BC$_{20}$BrF$_{14}$ (#2)
functional: G0W0 with the Bethe-Salpeter equation (from r2SCAN)
computed E$_{g}$^opt (G0W0+BSE): 2.42 eV
lowest zero-momentum exciton energy E$_{X}$ (G0W0/BSE): 2.45 eV
computed exciton binding energy E$_{b}$ accounted for in the optical band gap: 1.63 eV

In4S3 (Pnma), temperature: 900, bands: hse06, carriers: holes, doping: 19
functional: phonons at Γ and the response to a field (r2SCAN)
total (electronic + ionic) dielectric constant passed to AMSET: 32.6
ħω_po: 14 meV

AgPdAuO$_{4}$ (#10)
functional: DFT (r2SCAN)
volume: 15.8 Å³ per atom

CdGe2O2N2 (R-3m)
functional: HSE06+D3
volume: 11.7 Å³ per atom

SnGe$_{3}$B$_{12}$(001) (#46)
functional: DFT (r2SCAN)
remark: may be polar
surface energy: 1.65 J m-2

Ni$_{10}$Si$_{2}$AsO$_{16}$ (#166)
functional: r2SCAN+U
formation energy: -1.60 eV per atom

Mg$_{3}$Hf$_{2}$N$_{4}$ (#166), wavelength: 633, thickness: 10
functional: PBEsol, for the best-conducting or the mean polarisation
remark: above a zero of ε1 at 1.74 eV that is too damped to count
lowest plasmon energy (best-conducting or mean polarization): 19.81 eV

FeIn$_{2}$SnO$_{6}$ (#146)
functional: DFT (r2SCAN)
remark: the magnetic order is undecided
net magnetization: 0.00 Bohr magnetons per atom

V$_{3}$W(321) (#223)
functional: DFT (r2SCAN)
work function Φ: 4.00 eV

Fe$_{3}$RhO$_{6}$ (#146), double counting: following, bands: pbesol, kelvin: 600, wavelength: 633
functional: PBEsol+DMFT at 600 K with no U on the anions, paramagnetic, at long wavelengths
long-wavelength index of refraction from dynamical mean-field theory: 2.45

Sr$_{2}$PaP$_{3}$ (#12)
functional: r2SCAN+rVV10, under hydrostatic pressure
bulk modulus under hydrostatic pressure: 68 GPa

Bi$_{2}$Ge$_{4}$Te$_{5}$Se$_{2}$ (#8)
functional: hybrid DFT (HSE06)
computed electronic band gap: 0.88 eV

AuSi$_{2}$P$_{3}$ (#156)
functional: HSEsol
net magnetization: 0.00 Bohr magnetons per atom

rutile titanium dioxide, temperature: 900, bands: hse06, carriers: holes, doping: 19
functional: strained cells' stresses (r2SCAN)
longitudinal elastic modulus (AMSET input): 392 GPa

γ-cobalt metavanadate, temperature: 300
functional: Boltzmann equation in PET-OMat, on a structure that the potential relaxed and DFT didn't
mean frequency-normalised phonon linewidth at room temperature from MLIP-based Boltzmann transport: 2.36 %
off-diagonal share of the lattice thermal conductivity at room temperature in an MLIP-based BTE calculation: 16.23 %
τ$_{4ph}$⁻¹/τ$_{tot}$⁻¹ for heat-carrying phonons at room temperature (machine-learned potential, Boltzmann equation): 6.4 %
Λ$_{50}$ at room temperature (phonon BTE, MLIP): 16.8 nm

GaCrF$_{6}$ (#74)
functional: r2SCAN+U
B$_{0}$: 66 GPa

B3 aluminum antimonide(110)
functional: DFT (r2SCAN)
VBM depth below vacuum: 5.08 eV
experiment: ionisation energy = 5.15 eV (single crystal, (110) face, photoelectric threshold)

Ta8MoGa2Sn (C2/c)
functional: r2SCAN, intrinsic part, bands filled at 300 K
SHC for spin along the spin-current direction (r2SCAN): 459 ħ/e S/cm
r2SCAN SHC: -426 ħ/e S/cm

Ca$_{2}$Be$_{3}$N$_{3}$F (#64), temperature: 300, grain: 20
functional: Boltzmann equation in r2SCAN
isotropic average of the lattice thermal conductivity tensor at room temperature (Boltzmann transport, r2SCAN meta-GGA): 7.66 W/(m·K)
lowest directional κ$_{L}$ at room temperature (r2SCAN, phonon BTE): 2.98 W/(m·K)
max/min LTC anisotropy at room temperature (DFT-r2SCAN + BTE): 3.41
average phonon linewidth-to-frequency ratio at room temperature from the Boltzmann transport equation with r2SCAN: 1.55 %
relative coherence contribution to the lattice thermal conductivity at room temperature (BTE, r2SCAN): 11.88 %
direction-averaged κ$_{L}$ (r2SCAN, 300 K, 20 nm grains): 5.5 W/(m·K)

Ge$_{2}$TeSe (#160)
functional: r2SCANh
computed smallest direct band-gap energy E$_{g}$,dir: 1.20 eV
volumetric mass density: 5.60 g cm⁻³
signed distance to the hull of all other phases (positive above): 82 meV per atom

La$_{2}$InGaO$_{6}$ (#14)
functional: hybrid DFT (HSE06)
volume: 12.9 Å³ per atom

Zn$_{2}$BeTe$_{3}$(100) (#36)
functional: DFT (r2SCAN)
VBM depth below vacuum: 5.45 eV

Cr$_{3}$Al$_{2}$Ge$_{4}$ (#59)
functional: r2SCAN+DMFT at 600 K with a fixed double counting, paramagnetic, with an assumed rate for phonons
electrical resistivity at 600 K from dynamical mean-field theory: 281 μΩ cm
S (DMFT, 600 K): -1 μV/K

Si$_{7}$Se$_{12}$S$_{2}$ (#122)
functional: hybrid DFT (HSE06)
computed electronic band gap: 2.68 eV

HfTa$_{11}$C$_{6}$ (#164)
functional: DFT (r2SCAN)
B$_{0}$: 261 GPa

K2Se5 (C2/m)
functional: r2SCAN+rVV10
net magnetization: 0.00 Bohr magnetons per atom

Mg3BeSe4 (I-42m)
functional: hybrid DFT (HSE06)
formation energy: -1.26 eV per atom

iron(III) tantalate (FeTaO$_{4}$) (#14)
functional: r2SCAN+U
G: 106 GPa
Young's modulus E: 273 GPa

Mg$_{5}$Al$_{6}$O$_{14}$ (#2)
functional: DD-RSH-CAM
computed electronic band gap: 8.83 eV

RbHgAuSnTe$_{4}$ (#5), temperature: 300
functional: Boltzmann equation in PET-MAD, on a structure that the potential relaxed and DFT didn't
off-diagonal share of the lattice thermal conductivity at room temperature in an MLIP-based BTE calculation: 22.18 %
τ$_{4ph}$⁻¹/τ$_{tot}$⁻¹ for heat-carrying phonons at room temperature (machine-learned potential, Boltzmann equation): 17.9 %
Λ$_{50}$ at room temperature (phonon BTE, MLIP): 11.5 nm
BTE-calculated a-axis lattice thermal conductivity κ$_{L}$ at room temperature using a machine learning potential (MLP): 0.58 W/(m·K)
lattice thermal conductivity κ$_{b}$ at room temperature from BTE calculations with an ML potential: 0.27 W/(m·K)
κ$_{L}$,c(300 K) from MLIP + phonon BTE: 0.25 W/(m·K)

Ba$_{2}$Pd (#141)
functional: DFT (r2SCAN)
net magnetization: 0.00 Bohr magnetons per atom

calcium tellurite (CaTeO$_{3}$) (#186)
functional: DFT (r2SCAN)
G: 23 GPa
Young's modulus E: 61 GPa